{"formula": "V2Ni", "sg": "Fm-3m", "case": "at 12 GPa", "xc": "DFT (PBE)", "cell volume per atom [Å³ per atom]": 14}